DFT results

compound; system; method; net Bader charge on the adsorbate [e]; vacuum level shift on adsorption [eV]
InMe3 adsorbed on zinc-blende ZnS(110), with one H2S for each top Zn, a third of them split into SH and H; coverage 0.82 per nm², intact; r²SCAN+rVV10; -0.08; 0.29